First-principles data

PBEsol run on HfAg [P4/nmm], (001) surface, 19.6 Å film finished: calculated bandgap = 0.00 eV